{"compound": "rhombohedral ordered CdS0.8Te0.2", "space_group": "R3m, rhombohedral", "method": "DFT-PBE", "cell volume per atom [Å3/atom]": 28.3}